According to DFT-LDA, a Ti2Ta3Mo4(114) slab in I4/mmm has a surface energy of 2.95 J/m2.